{"formula": "Tl2Sn3Cl8", "sg": "C2/m, #12", "xc": "r2SCAN+rVV10", "mean Bader basin volume (Tl) [Å³]": 33.7, "mean Bader basin volume (Sn) [Å³]": 22.1, "mean Bader basin volume (Cl) [Å³]": 32.9}
{"formula": "Y2Mn4Co3C3", "sg": "C2/c, #15", "xc": "r2SCAN", "mean Bader basin volume (Y) [Å³]": 13.3, "mean Bader basin volume (Mn) [Å³]": 10.6, "mean Bader basin volume (Co) [Å³]": 16.2, "mean Bader basin volume (C) [Å³]": 10.7}
{"formula": "C16H10ClCuN5O", "sg": "P-1, #2", "xc": "r2SCAN+rVV10", "mean Bader basin volume (Cu) [Å³]": 11.4, "mean Bader basin volume (C) [Å³]": 9.8, "mean Bader basin volume (O) [Å³]": 14.5, "mean Bader basin volume (N) [Å³]": 14.0, "mean Bader basin volume (H) [Å³]": 6.2, "mean Bader basin volume (Cl) [Å³]": 30.1}
{"formula": "C12H19NOZn", "sg": "P-1, #2", "xc": "r2SCAN+rVV10", "mean Bader basin volume (N) [Å³]": 13.6, "mean Bader basin volume (H) [Å³]": 7.0, "mean Bader basin volume (Zn) [Å³]": 13.0, "mean Bader basin volume (C) [Å³]": 9.5, "mean Bader basin volume (O) [Å³]": 13.4}
{"formula": "LaIrGeO", "sg": "P4/nmm, #129", "xc": "r2SCAN", "mean Bader basin volume (La) [Å³]": 19.6, "mean Bader basin volume (Ir) [Å³]": 21.6, "mean Bader basin volume (Ge) [Å³]": 19.3, "mean Bader basin volume (O) [Å³]": 13.4}
{"formula": "Cu2InVS4", "sg": "Ama2, #40", "xc": "r2SCAN", "mean Bader basin volume (Cu) [Å³]": 13.2, "mean Bader basin volume (In) [Å³]": 31.9, "mean Bader basin volume (V) [Å³]": 9.3, "mean Bader basin volume (S) [Å³]": 28.0}
{"formula": "ScHfNb2C4", "sg": "R3m, #160", "xc": "r2SCAN", "mean Bader basin volume (Sc) [Å³]": 9.0, "mean Bader basin volume (Hf) [Å³]": 10.9, "mean Bader basin volume (Nb) [Å³]": 11.0, "mean Bader basin volume (C) [Å³]": 13.2}
{"formula": "Ba3Ca2As4", "sg": "C2/m", "xc": "r2SCAN+rVV10", "mean Bader basin volume (Ba) [Å³]": 29.8, "mean Bader basin volume (Ca) [Å³]": 15.3, "mean Bader basin volume (As) [Å³]": 42.6}
{"formula": "EuCuGa3", "sg": "I4mm, #107", "xc": "r2SCAN", "mean Bader basin volume (Eu) [Å³]": 19.7, "mean Bader basin volume (Cu) [Å³]": 16.9, "mean Bader basin volume (Ga) [Å³]": 19.0}
{"formula": "Sc4Rh3Ir", "sg": "I4/mmm, #139", "xc": "r2SCAN", "mean Bader basin volume (Sc) [Å³]": 9.9, "mean Bader basin volume (Rh) [Å³]": 22.5, "mean Bader basin volume (Ir) [Å³]": 25.3}
{"formula": "Ni12Sn3Te", "sg": "P4/mmm, #123", "xc": "r2SCAN", "mean Bader basin volume (Ni) [Å³]": 11.6, "mean Bader basin volume (Sn) [Å³]": 14.8, "mean Bader basin volume (Te) [Å³]": 17.5}
{"formula": "Y8Sn5Bi", "sg": "I-4, #82", "xc": "r2SCAN", "mean Bader basin volume (Y) [Å³]": 18.3, "mean Bader basin volume (Sn) [Å³]": 42.7, "mean Bader basin volume (Bi) [Å³]": 43.4}
{"formula": "titanium diarsenide (TiAs2)", "sg": "I4/mcm, #140", "xc": "r2SCAN", "mean Bader basin volume (Ti) [Å³]": 10.2, "mean Bader basin volume (As) [Å³]": 21.0}
{"formula": "Zr6FeAl2H10", "sg": "P-62c, #190", "xc": "r2SCAN", "mean Bader basin volume (Zr) [Å³]": 14.8, "mean Bader basin volume (Fe) [Å³]": 11.9, "mean Bader basin volume (Al) [Å³]": 23.3, "mean Bader basin volume (H) [Å³]": 5.5}
{"formula": "RbAgFe2Br8", "sg": "P-3, #147", "xc": "r2SCAN+U+rVV10", "mean Bader basin volume (Rb) [Å³]": 31.1, "mean Bader basin volume (Ag) [Å³]": 19.3, "mean Bader basin volume (Fe) [Å³]": 12.5, "mean Bader basin volume (Br) [Å³]": 36.9}
{"formula": "SrZn(OH)4·H2O", "sg": "P-1, #2", "xc": "r2SCAN", "mean Bader basin volume (Sr) [Å³]": 17.4, "mean Bader basin volume (Zn) [Å³]": 11.8, "mean Bader basin volume (O) [Å³]": 17.4, "mean Bader basin volume (H) [Å³]": 2.2}